Calculated properties

Task: estimate the r2SCAN+rVV10 result for a bilayer of GaSe-type GaInS2 (S-Ga-In-S from the bottom) on SnSe2 sliding from AbC AbbA to AbC BccB stacking (registry given bottom first, anions in caps, strained to a shared lattice constant a) (remark: not checked against measurements).
Answer: a 3.759 angstrom, biaxial strain Δa/a_0 of the SnSe2 sheet -1.48 %, biaxial strain of the GaSe-type GaInS2 (S-Ga-In-S from the bottom) layer 1.34 %, magnitude of the electrostatic potential step across a lone GaSe-type GaInS2 layer on this lattice 0.342 V, change in the potential step ΔV = V(vacuum above) − V(vacuum below) 6.4 mV and half the magnitude of the change in 2D out-of-plane polarization on switching 0.028 pC/m

Task: estimate the DFT-r2SCAN result for an O atom (bonded to 4 In; 2.91 Å from the defect) at interstitial H (charge -1; as a hydroxyl; nearest metals In at 2.6 Å, In at 2.7 Å, In at 2.7 Å, In at 2.8 Å and In at 2.9 Å) in non-crystalline In2O3 (remark: not checked against measurements; a learned potential made the glass; it may ionize in a larger cell; metals trap two of the electrons, and in HSE06 such forms are almost never as stable as charge +1; includes a lasting rearrangement of the glass; without the cell's charged background, about 0.2 eV higher per unit of positive charge; with the core hole its sign may differ).
Answer: initial-state O 1s core-level binding energy shift relative to the O average in the defect-free film 0.66 eV and defect-induced initial-state shift in the O 1s binding energy of the same atom -0.07 eV

Task: estimate the DLPNO-CCSD(T)/CBS//B3LYP-D4 plus ωB97M-V/SMD solvation result for acid hydrolysis of the In–P bond in the InP cluster model In(OH)2(H2O)-PH2 by aqueous H3O⁺ (microsolvated by 3 additional H2O, c(etchant) = 1 mol/L, bond hydrolysis) (remark: this method missed its lab check; the metal has fewer neighbors than in many solids, so may react far more easily than its film; the metal may hold too few waters; ωB97M-V's barriers on metals are below measured ones).
Answer: Gibbs energy of activation at 25 °C taken as the largest increase from the reactants or any preceding minimum 90.6 kJ/mol and lg(k/s⁻¹) per bond from Eyring theory at 25 °C and c(etchant) = 1 mol/L -3.1

Q: What does r2SCAN+rVV10 give for one Ta atom on suspended single-layer 1H-MoSe2 with a vacancy cluster of one Mo plus three nearest-neighbour Se atoms, cut from the top face (saddle-point geometry for through-sheet diffusion)?
A: The signed height from the midplane of the layer, positive above is -0.62 angstrom, the q_Bader(Ta) is 1.23 e, the Ta magnetic moment (Hirshfeld) is 0.23 μ_B, the total spin moment M_tot is 1 μ_B, the shortest Ta–Se interatomic distance is 2.53 angstrom and the shortest Ta–Mo interatomic distance is 2.65 angstrom.

Task: estimate the r2SCAN on HSE06 geometries result for the Ge_{Si}–Se_{Si} center in silicon (charge +1, spin 1/2, about C3v symmetry, nucleus: Si with 4 Si at 2.35 to 2.36 Å, 9.96 Å from the atom with the most spin, mean of 3 alike) (remark: probably depends on the cell's size).
Answer: spin density integrated over the atom's Voronoi cell 0.006 electrons

Q: What does rev-vdW-DF2 give for the band of the symmetric N-C stretch of CH3 bonded to N (mixed with the torsion of OH bonded to Si; the lower in wavenumber of 2 such; one mode per cell) at the reacting site after the step O-SiMe3* + SiH(NMe2)3 → O-SiH(NMe2)2* + SiMe3(NMe2) (earlier: SiMe3(NMe2) binds at O-H and loses NMe2 as HNMe2) on α-cristobalite SiO2(101) with 4.9 single silanols per nm² (1.6 nm² cell) (remark: the product may have lower forms)?
A: The mean internuclear distance r of the bonds taking part in the stretch is 1.472 angstrom.

Q: What does optB88-vdW on rev-vdW-DF2 geometries give for an ordered monolayer of the silanetriol C10H7F17O3Si (O-H* + R-Si(OH)3 → O-Si(OH)2R* + H2O, R = 1H,1H,2H,2H-perfluorodecyl) on hydroxylated monoclinic HfO2(-111), with 2.3 terminal OH and 2.3 bridging OH per nm² (2.29 molecules per nm², 1 per cell) (remark: this kind of calculation missed its lab check; such changes were mostly too negative; the silanes aren't cross-linked; protons moved, so the layer isn't quite the equation's product; includes a rearrangement of the surface)?
A: The work function shift ΔΦ on coating (vacuum-level step, excluding band bending) is -0.27 eV.

Task: estimate the DFT-HSE06 result for O_{i} in magnesium oxide (total magnetic moment 1 μB for q = -1 and 0 μB for q = -2) (remark: one charge is never the lowest (negative U); such energies were too low in their lab check).
Answer: E_opt (vertical), electron photoionization to the conduction band from charge -2 4.16 eV and E_em for hole capture at q = -2 (vertical, if radiative) 2.38 eV

Q: What does harmonic transition-state theory on rev-vdW-DF2 give for the reaction CCCHCCF* → CCCHCC* + F* on Al/Cu-terminated θ-CuAl2(101) (remark: this method missed its lab check on barriers)?
A: The decadic logarithm of the forward rate coefficient in s⁻¹ at 200 °C is 8.3, the decadic logarithm of the forward rate coefficient in s⁻¹ at 300 °C is 9.0, the decadic logarithm of the forward rate coefficient in s⁻¹ at 400 °C is 9.5 and the log₁₀(k_−1/s⁻¹), reverse step, per site with θ = 1 for each reacting adsorbate, T = 300 °C is -7.3.

Task: estimate the ωB97M-V//ωB97X-D3(BJ) result for the gas-phase ion-pair formation e⁻ + Zr(GeH3)(NMe2)3 → Zr(NMe2)3⁺ + GeH3⁻ + e⁻ (remark: not checked against measurements).
Answer: thermochemical threshold E_th(0 K) 6.46 eV

Q: What does optB86b-vdW on r2SCAN geometries give for V on Si's site in NiSi (Pnma)?
A: The atomic magnetic moment of vanadium is 1.35 μ_B.

Q: What does dielectric-dependent r2SCAN hybrid on r2SCAN geometries give for interstitial Cu at the core of the 90° Shockley partial dislocation with P core atoms in indium phosphide (F-43m) (Burgers vector 1/6⟨112⟩, line along ⟨110⟩, glide plane (111), core structure: glide set, with the double-period reconstruction, one defect per 16.7 Å of line) (remark: the same calculation in r2SCAN missed its lab check in Si; includes the potential of a charged line, which depends on the cell)?
A: The defect–dislocation binding energy at midgap E_F, q = -1 at the core and q = +1 in the bulk, positive for attraction is 0.48 eV.

Task: estimate the r2SCAN+rVV10//rev-vdW-DF2 result for the reaction Al(Me-amd)Cl* → Al(Me-amd)* + Cl* on Al/Cu-terminated η2-CuAl(001) (axes b < c < a) (Me-amd: N,N'-dimethylacetamidinate) (remark: the same calculation in rev-vdW-DF2 missed its lab check).
Answer: activation energy (E_a) relative to the adsorbed reactant state 1.36 eV

Q: What does harmonic transition-state theory on RPBE//rev-vdW-DF2 give for the loss of one H atom from adsorbed CH3N(CH3)CH2CH2N to the Co/Si-terminated CoSi2(110) surface, leaving CH3N(CH2)CH2CH2N* and H*?
A: The decadic logarithm of the forward rate coefficient in s⁻¹ at 200 °C is 4.7, the decadic logarithm of the forward rate coefficient in s⁻¹ at 300 °C is 6.3, the decadic logarithm of the forward rate coefficient in s⁻¹ at 400 °C is 7.4 and the log₁₀(k_−1/s⁻¹), reverse step, per site with θ = 1 for each reacting adsorbate, T = 300 °C is 8.7.

Q: What does binary-encounter-Bethe (BEB) theory on G0W0 levels//ωB97X-D3(BJ) give for gaseous WSCl3 (name: trichlorosulfidotungsten) (remark: not checked against measurements)?
A: The total electron-impact ionization cross section at 50 eV is 18.3 Å², the total electron-impact ionization cross section at 70 eV is 18.9 Å², the total electron-impact ionization cross section at 100 eV is 17.9 Å², the total electron-impact ionization cross section at 200 eV is 13.8 Å², the total electron-impact ionization cross section at 500 eV is 7.87 Å² and the total electron-impact ionization cross section at 1000 eV is 4.72 Å².

Q: What does LAK on r2SCAN geometries give for a Zn atom (bonded to 4 O; 2.43 Å from the defect) at an O vacancy holding two H (charge +2; as one H on metal and a hydroxyl; the missing O was bonded to 1 In and 3 Zn; nearest metals In at 1.9 Å, Zn at 2.2 Å, Zn at 2.2 Å, Zn at 2.3 Å and In at 3.3 Å) in a-InZnO (In:Zn = 1:3) (remark: such values missed their lab check; a learned potential made the glass)?
A: The ⁶⁷Zn NMR quadrupolar coupling parameter C_Q is -18.6 MHz.

Task: estimate the PBEsol on HSE06 geometries result for La on Hf's site next to Ta on Hf's site in HfZrO4 (Pc) (polar orthorhombic phase, Hf and Zr in alternate (001) planes, charge -1, spin 1/2, about C1 symmetry, nucleus: Ta with 7 O at 1.97 to 2.32 Å, part of the defect and with the most spin) (remark: transition-metal guests' couplings missed their lab check; the orbital term is left out, and may be large; the isotropic part lacks core polarization).
Answer: A_dip(¹⁸¹Ta) (A∥ = A_iso + 2A_dip) -61.0 MHz

Q: What does r2SCAN + one-dimensional multiphonon theory with HSE06 coupling give for Si on N's site next to interstitial H in beta-Si3N4 (P63/m) (on the N site with 3 Si neighbours at a mean 1.74 Å, net spin 0 μB at charge 0 and 1 μB at charge -1) (remark: one charge is never the lowest (negative U); one vibration describes it poorly; other routes probably dominate; such values missed their lab check badly, and real capture can be far faster)?
A: The direct NMP electron capture cross section, 300 K, charge state 0 is 4.4e-18 cm².

Q: What does DFT-r2SCAN give for an O atom (neighbours Ga at 1.84 Å (which has 4 O), Ga at 1.85 Å (4 O), Zn at 2.06 Å (5 O); H at 2.27 Å; 2.27 Å from the defect) at an O vacancy with one H 2.9 Å away (charge -1; as H on metal; the missing O was bonded to 3 In; the metals nearest to the vacant site are In at 1.9 Å, In at 1.9 Å, In at 2.0 Å, Zn at 2.9 Å and Ga at 3.5 Å) in a-InGaZnO4 (cooling rate 3 K/ps) (remark: not checked against measurements; a learned potential made the glass; metals trap two of the electrons, and in HSE06 such forms are almost never as stable as charge +1; includes a lasting rearrangement of the glass; without the cell's charged background, about 0.2 eV higher per unit of positive charge; with the core hole its sign may differ)?
A: The initial-state O 1s core-level binding energy shift relative to the O average in the defect-free film is -0.08 eV and the defect-induced initial-state shift in the O 1s binding energy of the same atom is -0.70 eV.

Q: What does binary-encounter-Bethe (BEB) theory on G0W0 levels//ωB97X-D3(BJ) give for gaseous Ti(O)H (name: hydridooxotitanium) (remark: not checked against measurements)?
A: The total electron-impact ionization cross section at 10 eV is 0.147 Å², the total electron-impact ionization cross section at 12 eV is 0.692 Å², the total electron-impact ionization cross section at 15 eV is 1.85 Å², the total electron-impact ionization cross section at 20 eV is 3.36 Å², the total electron-impact ionization cross section at 30 eV is 5.07 Å² and the total electron-impact ionization cross section at 50 eV is 6.36 Å².

Task: estimate the optB86b-vdW on r2SCAN geometries result for Li diffusion via vacancies in IrAl (Pm-3m) (substituting for Ir, as a complex with a vacant Ir site) (remark: not checked against measurements; an upper bound; activation energies built on it missed their lab check).
Answer: migration barrier in all three dimensions 4.40 eV and maximum saddle-point energy of the dopant-moving jumps, with the lowest dopant–vacancy pair as zero 1.69 eV

Q: What does ωB97M-V/C-PCM//B3LYP-D4 give for Ge–O bond cleavage in Ge(OH)3-OH by H2O in the aqueous phase (model with 3 extra explicit waters, reacting associatively in pure water) (remark: this method missed its lab check; the change with temperature is unreliable)?
A: The log10(k_Eyring/s⁻¹) per bond at 80 °C in pure water is 1.5 and the log10(k_Eyring/s⁻¹) per bond at 160 °C in pure water is 1.7.

Task: estimate the ωB97M-V//ωB97X-D3(BJ) result for the YCl3···HCOOH precursor complex on the gas-phase protolysis pathway to Y(HCOO)Cl2 + HCl (spin singlet) (remark: not checked against measurements).
Answer: enthalpy minus the summed enthalpies of the isolated reactants, all at 298 K -150.2 kJ/mol

Task: estimate the DFT-r2SCAN result for O in the Σ5 (001) twist grain boundary of FCC Rh (most favorable interstitial site, 1 solute per 0.72 nm² of boundary) (remark: this method missed its lab check).
Answer: solute trapping energy relative to an interstitial site in bulk Rh, negative if trapped -1.34 eV

Task: estimate the DD-PBE0 on HSE06 geometries result for Ta on Zr's site next to interstitial H in monoclinic ZrO2 (P21/c) (charge -1, spin 1/2, about C1 symmetry, nucleus: Zr with 7 O at 2.07 to 2.26 Å, 3.53 Å from the atom with the most spin) (remark: not checked against measurements).
Answer: C_Q(⁹¹Zr) -18.9 MHz

Task: estimate the DFT-r2SCAN result for nickel at the coincidence-lattice interface of rhodium (111) with the nitrogen-terminated (0001) face of WC-type TaN (1 solute per 1.00 nm², 16:13 surface unit cell match, twist angle 13.9°, TaN strain 1.5% and 1.5%) (remark: not checked against measurements; an idealized interface, with no sites tried inside the TaN).
Answer: segregation energy at the preferred site with respect to the substitutional position in bulk Rh (negative = exothermic) -0.44 eV

Q: What does r2SCAN+rVV10 give for one N2 molecule in amorphous As2Se3 (at one cell's bottleneck, centred 2.17 Å from the nearest atom of the undisturbed glass, closest contact N to As 2.96 Å, at the transition state) (remark: a learned potential made the glass; one of the path's saddles is unconfirmed, so the barrier may be too low; a lower path may be missing; the top is approximate, as no saddle converged)?
A: The highest harmonic normal-mode frequency of the gas species with the glass network fixed is 2420 1/cm, the 2nd highest harmonic eigenfrequency of the guest with the glass immobilised is 240 1/cm, the ω_harm of the guest (3rd highest mode, fixed host) is 160 1/cm, the 4th highest harmonic frequency of the guest (host atoms fixed) is 130 1/cm and the 5th highest harmonic frequency of the guest (host atoms fixed) is 100 1/cm.

Q: What does r2SCAN+rVV10 on r2SCAN geometries give for the recoil ejection of MoS from the surface of S-modified Mo(110) (1.2 S nm⁻² added to the bare surface) (kick along the outward normal to the group MoS as a whole with ligands that it shared with its neighbours, which has 10 Mo-Mo and 3 S-Mo bonds to the surface and whose Mo lies 1.66 Å below the highest atom, 0.84 nm² cell at 0 K) (remark: the same calculation in r2SCAN missed its lab check on differences between elements' cohesive energies)?
A: The frozen-geometry removal energy E_rem of neutral MoS is 11.89 eV.

Task: estimate the harmonic transition-state theory on r2SCAN+rVV10//rev-vdW-DF2 result for Ru(CO)4(a) → Ru(CO)3(a) + CO(a) on Ru(0001) precovered with 7.9 × 10¹⁴ NH/cm² (periodic surface cell of 1.02 square nanometres) (remark: the same calculation in rev-vdW-DF2 missed its lab check on clean surfaces' barriers; a ligand is bound by another atom than usual; the layer rearranges into a higher form than its reference, and a lower one may exist; may be too fast, as any rise to the separated fragments isn't counted).
Answer: decadic logarithm of the forward rate coefficient in s⁻¹ at 200 °C 11.1, decadic logarithm of the forward rate coefficient in s⁻¹ at 300 °C 11.8 and decadic logarithm of the forward rate coefficient in s⁻¹ at 400 °C 12.4

Task: estimate the DFT-PBEsol result for the band of the O-H stretch of OH bonded to two Al (one mode per cell) at the reacting site after the step O-H* + Ru(EtCp)2 → O-Ru(EtCp)* + EtCpH on hydroxylated α-Al2O3(0001), with 15.3 bridging OH per nm² (1.4 nm² cell) (remark: such values missed their lab check in r2SCAN+rVV10; the product may have lower forms).
Answer: harmonic frequency 3698 1/cm

Task: estimate the r2SCAN molecular dynamics result for a lattice Ga atom given an initial recoil energy in gallium antimonide (F-43m) (coordination 4 Sb, 144-atom box, 0 K, recoil angle ≈3° to [-1-1-1] and 68° to a PKA-to-neighbor bond vector, impact parameter b = 2.3 Å for Sb 4.5 Å ahead) (remark: not checked against measurements; from the kinematics of one head-on collision with a free atom).
Answer: lowest H ion impact energy that can deliver the threshold recoil for any residual damage 107 eV, lowest He ion impact energy that can deliver the threshold recoil for any residual damage 29.4 eV, lowest B ion impact energy that can deliver the threshold recoil for any residual damage 13.0 eV, lowest F ion impact energy that can deliver the threshold recoil for any residual damage 8.97 eV, lowest Ar ion impact energy that can deliver the threshold recoil for any residual damage 6.52 eV and lowest As ion impact energy that can deliver the threshold recoil for any residual damage 6.05 eV

Task: estimate the ωB97X-D3(BJ) result for the BBr3···HN(CH3)2 precursor complex on the gas-phase protolysis pathway to BBr2N(CH3)2 + HBr (spin singlet).
Answer: distance between the H and Br atoms that become bonded in the reaction 2.92 angstrom and H–Br Mayer BO (bond made in the reaction) 0.00